We ran r2SCAN on Mg₃IrPd₂Ga₃ in P6̄2m and found that its bulk modulus is 108 GPa.

We ran r2SCAN+rVV10 on BaSrRhCu in R3m and found that its bulk modulus is 26 GPa.